First-principles data

collision-limit rate theory on PBE0-D3(BJ)//ωB97X-D3(BJ) predicts that Sc(OH)Br2 + H2O → Sc(OH)2Br + HBr (gas-phase protonolysis) (remark: the same calculation in ωB97M-V missed its lab check on rates; no saddle was found, and the real rate may be far lower; the pair may be trapped as a complex) has an upper-bound log₁₀[k∞(100 °C)/(cm³ molec⁻¹ s⁻¹)] of -15.1, an upper-bound log₁₀[k∞(200 °C)/(cm³ molec⁻¹ s⁻¹)] of -13.8, an upper-bound log₁₀[k∞(300 °C)/(cm³ molec⁻¹ s⁻¹)] of -12.9 and an upper-bound log₁₀[k∞(400 °C)/(cm³ molec⁻¹ s⁻¹)] of -12.2.

r2SCAN+rVV10 predicts that the reaction AsH3(g) → AsH2* + H* (dissociative adsorption; AsH2 goes to the B atom and H to the Ge atom) at the two atoms of one dimer (bare Ge and bare B) on bare germanium (001) wafer surface, 2×1 reconstructed (surface cell area 2.56 nm²) has an As-B bond length of the newly formed bond in the product of 2.09 Å and a H-Ge bond length of the newly formed bond in the product of 1.54 Å.

r2SCAN on HSE06 geometries predicts that Li on Al's site in wurtzite AlN (P63mc) (charge +1, spin 3/2, about C3v symmetry, nucleus: Al with 4 N at 1.87 to 1.92 Å, 1.92 Å from the atom with the most spin, mean of 3 alike) has a ²⁷Al quadrupolar coupling constant of 6.01 MHz and an atomic spin population (Voronoi partitioning) of 0.000 electrons.

HISS predicts that hafnium replacing yttrium in cubic Y2O3 (Y site, CN = 6 (O), d_avg = 2.28 Å, M = 1 μB (q = 0), 0 μB (q = -1), metastable at q = -1) (remark: the host itself traps this carrier about as well; this method missed its lab check) has a (−1/0) thermodynamic transition level above the valence band edge of 6.36 eV and a (−1/0) thermodynamic transition level below the conduction band edge of 0.06 eV.

HSE06 gives a calcium monovacancy in cubic CaF2 (Fm-3m) (spin state with total moment 1 μB for defect charge -1 and 0 μB for defect charge -2) a configuration-coordinate difference ΔQ between the q = -1 and q = -2 equilibrium geometries of 4.68 amu^½ Å and a maximum ionic displacement between the -1 and -2 charge states of 0.65 Å.

transition-state theory with Eckart tunneling on ωB97M-V//ωB97X-D3(BJ) gives the gas-phase ligand-exchange reaction Si(OCH3)4 + GeH4 → SiH(OCH3)3 + GeH3OCH3 (remark: not checked against measurements) a log10 P_rxn (per collision, T = 100 °C, high-pressure limit) of -27.5, a log10 P_rxn (per collision, T = 200 °C, high-pressure limit) of -22.7, a log10 P_rxn (per collision, T = 300 °C, high-pressure limit) of -19.6 and a log10 P_rxn (per collision, T = 400 °C, high-pressure limit) of -17.4.

RPBE//rev-vdW-DF2 predicts that ZrBr4(g) + 4 SiH3N(CH3)2(g) → ZrSi2(s) + 4 CH3NCH2(g) + 2 SiBr2(g) + 8 H2(g) (remark: this method missed its lab check, putting depositions too far uphill) has a ΔE_elec of reaction of 8.12 eV, a reaction Gibbs energy at 200 °C with all gaseous species at partial pressures of 1 bar of 1.69 eV, a reaction Gibbs energy at 300 °C with all gaseous species at partial pressures of 1 bar of 0.57 eV and a reaction Gibbs energy at 400 °C with all gaseous species at partial pressures of 1 bar of -0.57 eV.

RPBE//rev-vdW-DF2 gives SiH2Cl2/acac-covered CoSi2(111) (Si-terminated, 3.4 acac/nm²) (1.49 nm² cell, acac: acetylacetonate) (remark: the same calculation in rev-vdW-DF2 missed its lab check on clean surfaces; the surface itself rearranges; the layer rearranges into a lower form than its reference; an adsorbed state may be short-lived; the layer has a lower arrangement that the search missed; the clean surface's cell may differ in width) a shift in adsorption energy vs. the clean surface (positive if weaker) of -0.06 eV.

PBEsol on r2SCAN geometries predicts that rhodium replacing aluminum in hexagonal Ti2AlC (P6_3/mmc) (remark: not checked against measurements) has a defect formation energy of dissolved Rh, chemical potentials fixed by bulk Rh and bulk Al of 0.71 eV.

r2SCAN molecular dynamics gives the recoil ejection of F from the surface of hydroxylated α-cristobalite SiO2(101) (4.9 OH/nm², as single silanols) with 4.9 HF/nm² added (kick along the outward normal to the F atom, which has no covalent bonds to the surface and lies 1.97 Å below the highest atom, 1.63 nm² cell at 0 K, one trajectory after a recoil of 3.608 eV, the departing fragment being the kicked atoms with any ligands that hung on them, less any that have broken away) (remark: may be off, as the trajectory didn't conserve energy well) a backward pull on the departing fragment at 98.86 fs of 0.88 eV/Å, a backward pull on the departing fragment at 115.78 fs of -0.15 eV/Å, a backward pull on the departing fragment at 133.27 fs of -1.14 eV/Å, a backward pull on the departing fragment at 151.78 fs of -2.58 eV/Å and a backward pull on the departing fragment at 172.07 fs of 0.68 eV/Å.

r2SCAN+rVV10 predicts that the reaction Zn-O + CH3OH → Zn-OCH3 + H-O of one molecule with one Zn-O bond in non-crystalline InGaZnO4 (in the reacted configuration of a chosen 1.95 Å Zn–O bond whose attacked Zn is bonded to 4 O and whose leaving O is bonded to 2 Zn and 2 In at 93°, 93° and 127° to it) (remark: a learned potential made the glass; other bonds change too; the molecule falls apart with no barrier; the attacked bond doesn't fully break) has a net atomic charge on the attacked Zn (Bader) of 1.30 e, a net atomic charge of the leaving O from Bader analysis of -1.30 e, a Bader charge of the molecule-derived O of -1.24 e and an atoms-in-molecules (AIM) net charge of the transferred hydrogen of 0.64 e.

PBEsol predicts that the band of the rock of NH2 bonded to Si (4 modes per cell) on (NH2 + H)/Si(100)-(2×1) with one pair on every dimer and all pairs oriented alike along the row (1.2 nm² supercell) (remark: not checked against measurements) has an IR band intensity per simulation cell (electric field along the surface normal) of 0.0 km/mol.

r²SCAN predicts that calcium diffusion via vacancies in orthorhombic NiSi (Pnma) (replacing silicon, paired with a silicon vacancy, b the shortest and c the longest axis) has a QTAIM (Bader) net atomic charge of Ca at the saddle point of 1.25 e, a μ(Ca) at the transition state of 0 μ_B, a relaxation volume ΔV_rel at the transition state of 8.5 Å^3, a minimum Ca-Ni distance at the transition state of 2.55 Å and a minimum Ca-Si distance at the transition state of 2.76 Å.

HSE06 gives interstitial cobalt in GaSb (remark: a lower state may be missing; a further charge may be stable; this method missed its lab check) a maximum stable charge state, q_max of 1 e and a lowest stable charge state of 0.00 e.

ωB97M-V/SMD//B3LYP-D4 gives Mo–O bond cleavage in MoO2(OH)-OMoO2OH (a cluster model of MoO3) by HF2⁻ in aqueous solution (with 4 extra explicit water molecules and 1 M etchant, route where the new group first attaches to the metal) (remark: this method missed its lab check; the change with temperature is unreliable; the metal has fewer neighbors than in many solids, so may react far more easily than its film; the metal may hold too few waters; ωB97M-V's barriers on metals are below measured ones; forms with a further bridge, which can be much lower, were left out) a ΔG‡ at 80 °C (maximum rise in G from the reactants or any prior minimum) of 27.4 kJ/mol and a log10 of the Eyring rate constant per bond (s⁻¹) at 80 °C and 1 M etchant of 8.8.

r2SCAN+rVV10 gives a free-standing (001) slab of monoclinic (P21/c) ZrO2 with 6 cation layers (2×1 in-plane supercell, bare slab, 1 Sr replacing Zr plus 1 O vacancy in a 54 Å² cell, dopants in the topmost cation layer) (remark: not checked against measurements; the k-mesh can miss a band edge) an ionization energy of the surface near the dopants of 6.20 eV, an IE (face away from the dopants) of 7.99 eV, a dopant-side electron affinity of 2.25 eV, an electron affinity χ on the far side of the film of 4.04 eV and a calculated energy gap (counting any surface states) of 4.0 eV.

PBEsol predicts that orthorhombic HfSi2 (Cmcm) (C49-type, c < a < b, shear on the (010) plane in the [100] direction, all other stresses relaxed) (remark: not checked against measurements) has an engineering shear strain γ at the ideal shear strength of 19.4 %.

PBEsol predicts that cubic BeSe (F-43m) (pure shear stress on the (111) plane in the [1-10] direction) has a τ_true(γ = 42%) of 9.32 GPa.

r2SCAN+rVV10 gives the reaction NH2(surface) + 1/2 F2(g) → F(surface) + 1/2 N2(g) + H2(g) on NH2/H-terminated GaN(10-10) (NH2 on every top Ga, H on every top N) with 2.0 NH2 nm⁻² exchanged for F (surface unit cell of 0.99 nm²) (remark: not checked against measurements) an average reaction energy from zero to this coverage of -2.79 eV.

HSE06 on r2SCAN+rVV10 geometries predicts that anatase TiO2 with 1 Sb for Ti and 1 N for O in 16 formula units (lowest arrangement found, stress-free) (remark: the same calculation in r2SCAN+rVV10 missed its lab check; these methods wrongly put other TiO2 phases below rutile) has an E − E_rutile of -77.8 meV per formula unit.

transition-state theory on RPBE with PBEsol's prefactor gives a single zinc adatom at a close-packed step of V(110) (remark: the same calculation in r2SCAN+rVV10 missed its lab check on barriers; the program warned about an electronic state) a hopping rate per path along the step edge, at its foot, at 25 °C of 7.2e+09 s⁻¹, a hopping rate per path along the step edge, at its foot, at 100 °C of 2.3e+10 s⁻¹ and a hopping rate per path along the step edge, at its foot, at 250 °C of 8.4e+10 s⁻¹.

HSE06 ΔSCF gives an O atom (bonded to 3 Zn at 1.90 to 2.04 Å and 1 Sn at 2.09 Å; bonded to the added Sn; 6.2 Å into the amorphous InGaZn4O7 from the other interface) at Sn on Zn's site with added H (charge +3; 6.2 Å into the amorphous InGaZn4O7 from the interface) in a stack of amorphous Al2O3 on an amorphous InGaZn4O7 substrate (remark: atoms' shifts narrowly missed their lab check; one small model of the interface; includes a wider rearrangement of the stack) an O 1s XPS peak shift toward higher binding energy from the average position inside the amorphous InGaZn4O7 before the defect is introduced of 1.46 eV.

DD-PBE0 + transition-state theory with r2SCAN prefactors gives an O vacancy in amorphous In-W oxide (In:W = 5:1) (mean over sites) (remark: a learned potential made the glass; not checked against measurements; only 12 of 24 sites gave a value; in r2SCAN it would probably ionise first at most sites; a larger cell would probably lower r2SCAN's barrier at some sites) an order of magnitude (log10) of the per-second rate of the vacancy's lowest-barrier move at 100 °C, charge state 0 of -5.8, an order of magnitude (log10) of the per-second rate of the vacancy's lowest-barrier move at 250 °C, charge state 0 of -0.2 and an order of magnitude (log10) of the per-second rate of the vacancy's lowest-barrier move at 400 °C, charge state 0 of 3.0.

r2SCAN+rVV10 predicts that a free-standing (11-20) film of 8 cation layers cut from hexagonal (P-3m1) La2O3 (indexed on a 3.9 × 3.9 × 6.1 Å cell, with 2 HF taken up on each face per 41 Å² cell) (remark: not checked against measurements) has an effective coordination number (ECoN) of cation layer 1, counted from the surface (average of the two surfaces) of 6.1, an effective coordination number (ECoN) of cation layer 2, counted from the surface (average of the two surfaces) of 6.5, an effective coordination number (ECoN) of cation layer 3, counted from the surface (average of the two surfaces) of 5.8 and an effective coordination number (ECoN) of cation layer 4, counted from the surface (average of the two surfaces) of 5.9.

HSE06 predicts that P on Ti's site in tetragonal PbTiO3 (P4mm) (remark: a charge may not be stable; this method missed its lab check) has a lowest stable charge state of -1 e.

r2SCAN+rVV10 gives initially clean monoclinic HfO2(-111) with 10.7 HBr per nm² adsorbed (surface unit cell of 1.31 nm²) (remark: a rebuilt layer, which a real surface needn't reach; from a provisional projection) a mean Br-H ICOHP for added bromine bonded to 1 H of -6.67 eV and an average Br–H ICOBI of added Br atoms coordinated to 1 H of 0.88.

r²SCAN predicts that a defect pair of aluminum replacing titanium and magnesium replacing titanium in tetragonal SrTiO3 (I4/mcm) (defect charge of -1) (remark: such values missed their lab check, which had only other elements) has an initial-state Sr 3d core-level binding energy shift relative to the pristine crystal for an atom 3.0 Å from the defect center of -0.25 eV, an initial-state Ti 2p core-level binding energy shift relative to the pristine crystal for an atom 4.4 Å from the defect center of -0.25 eV, an initial-state ΔEB(Sr 3d) w.r.t. perfect crystal (avg. of 2 atoms at r = 4.8 Å from defect center, lower-valued of 2 site types at this r) of -0.02 eV and an initial-state ΔEB(Sr 3d) w.r.t. perfect crystal (one atom at r = 4.8 Å from defect center, higher-valued of 2 site types at this r) of 0.13 eV.

ωB97M-V//ωB97X-D3(BJ) predicts that the gas-phase ligand-exchange reaction RhCl3 + BBr3 → RhBrCl2 + BBr2Cl (remark: not checked against measurements; a ground state's spin is unsure) has an enthalpy change of the reaction at 298 K of -36.1 kJ/mol, a Gibbs free energy of reaction at 100 °C and 1 bar of -42.1 kJ/mol, a Gibbs free energy of reaction at 200 °C and 1 bar of -43.6 kJ/mol, a Gibbs free energy of reaction at 300 °C and 1 bar of -45.1 kJ/mol and a Gibbs free energy of reaction at 400 °C and 1 bar of -46.7 kJ/mol.

LC-ωPBE-D3(BJ)/SMD//B3LYP-D4 predicts that the aqueous oxidation of the Si-H bond of Si(SiH3)(OH)2-H (a cluster model of silicon) by peracetic acid (3 further explicit waters, etchant at 1 mol/L, multistep oxidation) (remark: this method missed its lab check; the change with temperature is unreliable) has a log10 of the Eyring rate constant per bond (s⁻¹) at 80 °C and 1 M etchant of -6.1.

PBEsol ΔSCF on r2SCAN geometries predicts that an O atom (bonded to 4 Hf at 2.09 to 2.21 Å; 2.6 Å from the defect's centre; 4.0 Å into the monoclinic HfO2(010) from the electrode's outer plane) at interstitial O (1.5 Å outside the electrode's outer plane) in a stack of monoclinic HfO2(010) sandwiched between Mo(110) electrodes (remark: atoms' shifts narrowly missed their lab check; one small model of the interface) has an O 1s core-level shift (CLS) referenced to the same atom in the defect-free cell of -0.06 eV, an O 1s initial-state shift referenced to the same atom without the defect of -0.19 eV and a core-hole screening contribution to the O 1s shift with respect to the same atom in the absence of the defect of 0.13 eV.

r²SCAN gives (111) cleavage through a layer of substitutional Mn on Rh sites in cubic Rh (Fm-3m) (1 Mn per 4 primitive in-plane unit cells (planar density 4.0 × 10¹⁴ cm⁻²), electrically neutral cell, fracture plane between layers initially 2.19 Å apart) (remark: r2SCAN probably overstates the clean faces' magnetism) a rigid decohesion energy at an opening of 0.25 Å of 0.413 J m⁻², a rigid decohesion energy at an opening of 0.45 Å of 1.033 J m⁻², a rigid decohesion energy at an opening of 0.65 Å of 1.682 J m⁻², a rigid decohesion energy at an opening of 0.9 Å of 2.404 J m⁻², a rigid decohesion energy at an opening of 1.4 Å of 3.422 J m⁻² and a rigid decohesion energy at an opening of 2.2 Å of 4.160 J m⁻².

ωB97X-D3(BJ) predicts that the gas-phase oxidative addition Mo(CH2CHCH2)Cp(CO) + CH4 → MoH(CH2CHCH2)(CH3)Cp(CO) has an entropy of the singlet transition state relative to the separated reactants at 298 K and 1 bar of -151.0 J/(mol K) and a ZPE correction to the singlet barrier height measured from the isolated reactants of 0.5 kJ/mol.